Computed values

1. Ca/Sn co-doped rocksalt AlN with 16.7% Ca and 16.7% Sn on the cation sites, zero pressure, one Al32Ca8Sn8N48 SQS: DFT-PBEsol (remark: the same calculation in r2SCAN+rVV10 missed its lab check) energy relative to the wurtzite phase 256.7 meV per formula unit
2. planar-constrained hexagonal h-Al0.75Sc0.25N with 4.17% of the cations replaced by Ca and 4.17% by Hf, zero pressure, one Al32Sc12Hf2Ca2N48 SQS: HSE06 on r²SCAN+rVV10 geometries (remark: not checked against measurements) energy relative to the wurtzite phase 94.2 meV per formula unit
3. Mn-substituted ZnO in the zinc blende structure, with a Mn cation site fraction of 16.7%, zero pressure, one Zn40Mn8O48 SQS: r²SCAN+rVV10 (remark: not checked against measurements; a structure has almost no gap, so the k-mesh may be too coarse; an electronic state is unsure) energy relative to the wurtzite phase 16.4 meV per formula unit
4. sphalerite-structure Al0.75Sc0.25N:(Mg,Si) with 8.33 at.% Mg and 8.33 at.% Si relative to all cations, zero pressure, one Al28Sc12Si4Mg4N48 SQS: DFT (LDA) (remark: not checked against measurements) energy relative to the wurtzite phase 106.9 meV per formula unit
5. Y-substituted AlN in the zinc blende structure, with an Y cation site fraction of 25%, zero pressure, one Al36Y12N48 SQS: DFT-PBEsol (remark: not checked against measurements) energy relative to the wurtzite phase -49.8 meV per formula unit
6. planar-constrained hexagonal h-GaN with 16.7% of the cations replaced by Mg and 16.7% by Ge, zero pressure, one Ga32Mg8Ge8N48 SQS: HSE06 on r²SCAN+rVV10 geometries (remark: not checked against measurements) energy relative to the wurtzite phase 414.6 meV per formula unit
7. layered hexagonal AlN (constrained planar) with 16.7% of the cations replaced by Y in complete columns along the c axis, Al40Y8N48 supercell, zero stress: HSE06 on r²SCAN+rVV10 geometries (remark: not checked against measurements) energy relative to the wurtzite phase 293.8 meV per formula unit
8. sphalerite-structure GaN:(Be,Si) with 25 at.% Be and 25 at.% Si relative to all cations, zero pressure, one Ga24Be12Si12N48 SQS: r²SCAN+rVV10 (remark: not checked against measurements) energy relative to the wurtzite phase -15.2 meV per formula unit
9. NaCl-type AlN with Nd substituting 4.17% of the cations, zero pressure, one Al46Nd2N48 SQS: HSE06 on r²SCAN+rVV10 geometries (remark: the same calculation in r2SCAN+rVV10 missed its lab check) energy relative to the wurtzite phase 389.0 meV per formula unit
10. zinc blende AlN with Ga on 4.17% of the cation sites and Y on 4.17% of the cation sites, stress-free, one quasi-random Al44Ga2Y2N48 cell: DFT (LDA) (remark: not checked against measurements) energy relative to the wurtzite phase 48.1 meV per formula unit
11. Ge-substituted ZnO in the rocksalt structure (cation-site occupancy: 2.08% Ge, 2.08% compensating vacancies), zero pressure, one Zn46GeO48 SQS: DFT (LDA) (remark: the same calculation in r2SCAN+rVV10 missed its lab check) energy relative to the wurtzite phase 170.5 meV per formula unit
12. planar-constrained hexagonal h-AlN with 8.33% of the cations replaced by Sr and 8.33% by Ge, zero pressure, one Al40Sr4Ge4N48 SQS: r²SCAN+rVV10 (remark: not checked against measurements) energy relative to the wurtzite phase 322.3 meV per formula unit
13. planar-constrained hexagonal h-GaN with 16.7% of the cations replaced by Ca and 16.7% by Sn, zero pressure, one Ga32Ca8Sn8N48 SQS: DFT-PBEsol (remark: not checked against measurements) energy relative to the wurtzite phase 295.5 meV per formula unit
14. sphalerite-structure Al0.75Sc0.25N:(Mg,Si) with 2.08 at.% Mg and 2.08 at.% Si relative to all cations, zero pressure, one Al34Sc12SiMgN48 SQS: HSE06 on r²SCAN+rVV10 geometries (remark: not checked against measurements) energy relative to the wurtzite phase 106.0 meV per formula unit
15. rock salt AlN with Mg on 4.17% of the cation sites and Ge on 4.17% of the cation sites, stress-free, one quasi-random Al44Mg2Ge2N48 cell: HSE06 on r²SCAN+rVV10 geometries (remark: the same calculation in r2SCAN+rVV10 missed its lab check) energy relative to the wurtzite phase 316.5 meV per formula unit
16. planar-constrained hexagonal h-AlN with 25% of the cations replaced by Sr and 25% by Ti, zero pressure, one Al24Sr12Ti12N48 SQS: DFT (LDA) (remark: not checked against measurements) energy relative to the wurtzite phase 215.7 meV per formula unit
17. layered hexagonal (held flat) AlN with Li on 2.08% of the cation sites and Si on 4.17% of the cation sites, stress-free, one quasi-random Al45Si2LiN48 cell: DFT-PBEsol (remark: not checked against measurements) energy relative to the wurtzite phase 182.9 meV per formula unit